Calculations on ZnSeO3·H2O in P21/c, No. 14 with r²SCAN+rVV10 yield a principal component of the electric field gradient at the zinc site of -1.31 ×10²¹ V/m², an asymmetry parameter of the electric field gradient at Zn of 0.32, an abs(C_Q) for Zn of 3.87 MHz, a highest nuclear quadrupole resonance frequency of zinc of 1.14 MHz, a principal component of the electric field gradient at the selenium site of -36.2 ×10²¹ V/m² and an asymmetry parameter of the electric field gradient at Se of 0.06.